compound	symmetry	functional	volume [Å³ per atom]
PtTiF7	I4/mmm	r2SCAN+rVV10	13.4